Computed values

When Y<sub>3</sub>Pt<sub>2</sub>AgIn<sub>3</sub> (space group No. 189) is calculated with r2SCAN meta-GGA, the real part of the dielectric constant at a wavelength of 633 nm is 1.0 and the imaginary relative permittivity (2nk) at 633 nm is 22. We ran r2SCAN meta-GGA on Rh<sub>3</sub>Pt<sub>4</sub> (space group No. 71) and found that its real part of the dielectric constant at a wavelength of 633 nm is -28 and its imaginary relative permittivity (2nk) at 633 nm is 26. We ran r2SCAN meta-GGA on Ca<sub>5</sub>RhAu<sub>4</sub> (space group No. 123) and found that its real part of the dielectric constant at a wavelength of 633 nm is -7.3 and its imaginary relative permittivity (2nk) at 633 nm is 6.8. When Pd12Bi3Sb (space group P4/mmm) is calculated with r2SCAN meta-GGA, the real part of the dielectric constant at a wavelength of 633 nm is -7.1 and the imaginary relative permittivity (2nk) at 633 nm is 35. When Ba<sub>3</sub>Ga<sub>2</sub>As<sub>4</sub> (space group No. 12) is calculated with r2SCAN+rVV10, the real part of the dielectric constant at a wavelength of 633 nm is 13 and the imaginary relative permittivity (2nk) at 633 nm is 7.4. When Mn<sub>2</sub>NiIr (space group No. 119) is calculated with r2SCAN meta-GGA, the real part of the dielectric constant at a wavelength of 633 nm is -3.6 and the imaginary relative permittivity (2nk) at 633 nm is 36. We ran r2SCAN meta-GGA on Ca<sub>2</sub>RhZn<sub>3</sub> (space group No. 194) and found that its real part of the dielectric constant at a wavelength of 633 nm is -6.6 and its imaginary relative permittivity (2nk) at 633 nm is 15. We ran r2SCAN meta-GGA on Pd3Bi2S2 (space group C2/m) and found that its real part of the dielectric constant at a wavelength of 633 nm is 0.08 and its imaginary relative permittivity (2nk) at 633 nm is 18. When Rh2HfSi (space group Cmcm) is calculated with r2SCAN meta-GGA, the real part of the dielectric constant at a wavelength of 633 nm is 6.8 and the imaginary relative permittivity (2nk) at 633 nm is 22. We ran r2SCAN+rVV10 on LaSn<sub>2</sub>Sb (space group No. 123) and found that its real part of the dielectric constant at a wavelength of 633 nm is -13 and its imaginary relative permittivity (2nk) at 633 nm is 19. When Sr<sub>3</sub>In<sub>2</sub>Sn<sub>2</sub> (space group No. 71) is calculated with r2SCAN meta-GGA, the real part of the dielectric constant at a wavelength of 633 nm is 11 and the imaginary relative permittivity (2nk) at 633 nm is 15. When Pd<sub>5</sub>Au<sub>2</sub>Sn (space group No. 139) is calculated with r2SCAN meta-GGA, the real part of the dielectric constant at a wavelength of 633 nm is -11 and the imaginary relative permittivity (2nk) at 633 nm is 20. When BaNi<sub>3</sub>Au<sub>2</sub> (space group No. 191) is calculated with r2SCAN meta-GGA, the real part of the dielectric constant at a wavelength of 633 nm is -0.92 and the imaginary relative permittivity (2nk) at 633 nm is 19. We ran r2SCAN meta-GGA on BaMg<sub>9</sub>Zn<sub>3</sub> (space group No. 12) and found that its real part of the dielectric constant at a wavelength of 633 nm is -24 and its imaginary relative permittivity (2nk) at 633 nm is 19. When Y<sub>2</sub>Pt<sub>2</sub>Ag (space group No. 127) is calculated with r2SCAN meta-GGA, the real part of the dielectric constant at a wavelength of 633 nm is -3.3 and the imaginary relative permittivity (2nk) at 633 nm is 9.8. When Mg5Ag4Zn (space group P4/mmm) is calculated with r2SCAN meta-GGA, the real part of the dielectric constant at a wavelength of 633 nm is -22 and the imaginary relative permittivity (2nk) at 633 nm is 17. We ran r2SCAN meta-GGA on BaPdPt (space group No. 74) and found that its real part of the dielectric constant at a wavelength of 633 nm is 5.6 and its imaginary relative permittivity (2nk) at 633 nm is 24. We ran r2SCAN meta-GGA on Sc<sub>5</sub>Zn<sub>4</sub>Al (space group No. 123) and found that its real part of the dielectric constant at a wavelength of 633 nm is 0.18 and its imaginary relative permittivity (2nk) at 633 nm is 21. We ran r2SCAN meta-GGA on Zr6AuZn5 (space group Immm) and found that its real part of the dielectric constant at a wavelength of 633 nm is 3.9 and its imaginary relative permittivity (2nk) at 633 nm is 23. We ran r2SCAN meta-GGA on V<sub>4</sub>Mn<sub>5</sub>Al (space group No. 123) and found that its real part of the dielectric constant at a wavelength of 633 nm is 4.4 and its imaginary relative permittivity (2nk) at 633 nm is 17. When Zn<sub>4</sub>TlP<sub>3</sub> (space group No. 166) is calculated with r2SCAN meta-GGA, the real part of the dielectric constant at a wavelength of 633 nm is 17 and the imaginary relative permittivity (2nk) at 633 nm is 2.7. We ran r2SCAN meta-GGA on CaZrIr<sub>2</sub>Al (space group No. 119) and found that its real part of the dielectric constant at a wavelength of 633 nm is 5.2 and its imaginary relative permittivity (2nk) at 633 nm is 19. We ran r2SCAN meta-GGA on Ta<sub>2</sub>NbW (space group No. 225) and found that its real part of the dielectric constant at a wavelength of 633 nm is -2.0 and its imaginary relative permittivity (2nk) at 633 nm is 14. We ran r2SCAN meta-GGA on Heusler LiRhGa<sub>2</sub> and found that its real part of the dielectric constant at a wavelength of 633 nm is -3.3 and its imaginary relative permittivity (2nk) at 633 nm is 5.5.